| crystal | symmetry | method | shear modulus (Hill average) [GPa] | Young's modulus (Hill average) [GPa] | elastic constant C11 [GPa] | elastic constant C12 [GPa] | elastic constant C13 [GPa] |
|---|---|---|---|---|---|---|---|
| In3P2As | I-4m2 | r2SCAN meta-GGA | 32.64 | 83.81 | 115.2 | 27.61 | 50.66 |